Computed values

Zn<sub>4</sub>TeSe<sub>2</sub>S (I-42m) by the study of doping limits (r²SCAN, against HSE06's band edges) → n-type doping limit (E<sub>CBM</sub> − E<sub>F</sub>) -0.01 eV, VBM-referenced Fermi energy at the hole-doping limit -0.33 eV
ZrFeP (Pnma), non-spin-polarized by r²SCAN+rVV10 → E<sub>form</sub> -0.99 eV per atom
Sr2MgTeO6 (C2/m) by DFT-HSE06 → calculated band-gap energy 4.58 eV
CaTi2SnO6 (Amm2) by DFT-r2SCAN → E<sub>form</sub> -2.98 eV per atom
LuAl<sub>3</sub>C<sub>3</sub> (P6<sub>3</sub>/mmc) by DFT-HSE06 → calculated min. direct gap 2.00 eV, calculated fundamental gap including spin–orbit effects 0.70 eV, density 5.72 g cm⁻³, energy above the convex hull of competing phases -89 meV atom⁻¹
(10-10) GdCo<sub>3</sub>Ga<sub>2</sub> surface (P6/mmm), slab: large by DFT-r2SCAN → energy of oxygen adsorption with the regularized-restored SCAN (r²SCAN) functional -2.42 eV
zinc blende BePo, compare: elements by DFT-PBEsol → GGA-PBEsol atomic volume 24.65 Å3/atom, energy of formation ΔE<sub>f</sub> (GGA-PBEsol) -0.017 eV per atom
GeAs<sub>2</sub>Se<sub>4</sub> (R-3m) by r²SCAN+rVV10 → total magnetic moment per atom 0.00 μB/atom
half-Heusler ZrPtSn by r²SCAN+rVV10 → calculated band-gap energy 1.12 eV
Mg<sub>2</sub>AsN<sub>3</sub> (Cmc2<sub>1</sub>) by DFT-HSE06 → HSE06 Fermi surface complexity factor for electrons 1, effective mass m* of electrons along the axis of smallest mass from the HSE06 hybrid functional 0.27 m0, maximum eigenvalue of the electron effective mass tensor at the HSE06 level 0.32 m0, minimum vertical separation between the two lowest conduction bands near the CBM (HSE06) 1.7 eV, assured Fermi surface complexity factor for electrons from HSE06 1, assured HSE06 electron DOS effective mass 0.29 m0
LaThCo<sub>4</sub> (R3m) by DFT-r2SCAN → total magnetic moment per atom 0.00 μB/atom
(11-22) LaCo<sub>4</sub>B surface (P6/mmm) by DFT-r2SCAN → γ<sub>surf</sub> 1.66 J m-2
Ta<sub>2</sub>Ni<sub>3</sub>Rh<sub>3</sub> (Pmmm) by DFT-r2SCAN → E<sub>form</sub> -0.50 eV per atom
YCr<sub>2</sub>Al<sub>20</sub> (Fd-3m) by r²SCAN, from the Fermi surface → mean intraband plasma frequency 2.97 eV
ScTaO<sub>4</sub> (I4<sub>1</sub>md) by DFT-r2SCAN → total magnetic moment per atom 0.00 μB/atom
MgCd<sub>2</sub>Se<sub>3</sub> (Cmc2<sub>1</sub>) by TASK → calculated band-gap energy 2.95 eV